Q: What does ωB97M-V//ωB97X-D3(BJ) give for an intermediate of the gas-phase ligand exchange NiCp2 + AlH3 → NiHCp + AlH2Cp (triplet, with both the old and the new bonds) (remark: not checked against measurements)?
A: The ΔH_298 with respect to the isolated reactants is -53.4 kJ mol⁻¹.

Q: What does PBE0-D3(BJ)//ωB97X-D3(BJ) give for the reactant complex of the gas-phase reaction CoCp(CO) + SiH3NHSiH3 → CoH(N(SiH3)2)Cp(CO) (triplet; second reactant: a molecular model of an imide bridge; surface modeled: silicon nitride) (remark: not checked against measurements)?
A: The ΔH_298 with respect to the isolated reactants is -41.5 kJ mol⁻¹.

Q: What does r²SCAN-D4//ωB97X-D3(BJ) give for the gas-phase IrF6 + TiCl4 ligand-exchange product complex before dissociation into IrClF5 and TiCl3F (quartet) (remark: not checked against measurements; strong spin-orbit coupling is left out)?
A: The ΔH_298 with respect to the isolated reactants is -46.9 kJ mol⁻¹.

Q: What does PBE0-D3(BJ)//ωB97X-D3(BJ) give for an intermediate of the gas-phase ligand exchange TiCl4 + AlH3 → TiHCl3 + AlH2Cl (singlet, with both the old and the new bonds) (remark: not checked against measurements)?
A: The ΔH_298 with respect to the isolated reactants is -80.9 kJ mol⁻¹.

Q: What does PBE0-D3(BJ)//ωB97X-D3(BJ) give for the reactant complex for gas-phase oxidative addition of CH4 to RhCl(CO) to give RhH(CH3)Cl(CO) (triplet) (remark: not checked against measurements; a structure keeps a stray imaginary mode)?
A: The ΔH_298 with respect to the isolated reactants is -10.0 kJ mol⁻¹.

Q: What does PW6B95-D3(BJ)//ωB97X-D3(BJ) give for the reactant-side complex (gas-phase protolysis, RhCl3 + CH3OH → Rh(CH3O)Cl2 + HCl) (singlet) (remark: not checked against measurements; a ground state's spin is unsure)?
A: The ΔH_298 with respect to the isolated reactants is -98.5 kJ mol⁻¹.

Q: What does PW6B95-D3(BJ)//ωB97X-D3(BJ) give for the Si(OCH3)3(CH2CH2CH3)···Si(OH)2(OSiH3)2 pre-reactive complex leading to Si(OCH3)2(CH2CH2CH3)(OSi(OH)(OSiH3)2) + CH3OH in the gas phase (singlet; second reactant: a molecular model of a geminal silanol; surface modeled: silica) (remark: not checked against measurements)?
A: The ΔH_298 with respect to the isolated reactants is -53.4 kJ mol⁻¹.

Task: estimate the PW6B95-D3(BJ)//ωB97X-D3(BJ) result for the product complex of the gas-phase ligand exchange NbF5 + Zn(C2H5)2 → Nb(C2H5)F4 + Zn(C2H5)F (singlet) (remark: not checked against measurements).
Answer: ΔH_298 with respect to the isolated reactants -76.1 kJ mol⁻¹